Q: What does HSE12s give for the (100) tetragonal Ag2MgGeO4 surface (I-4) (7.5 Å film)?
A: The calculated bandgap is 2.29 eV.

Task: estimate the r2SCAN+D3(BJ) result for a 2D form of monoclinic InSbS (C2/m) (1 layer).
Answer: calculated bandgap 2.17 eV

Task: estimate the HSE03 result for a (010) film of CaMg5Sn6 (about 14 Å thick ({110} on the underlying tetragonal axes), with Li for the outermost Mg).
Answer: calculated bandgap 0.00 eV

Task: estimate the HSE06 result for the (010) orthorhombic CuPt2Co2 surface (Imm2) (5.4 Å film).
Answer: calculated bandgap 0.00 eV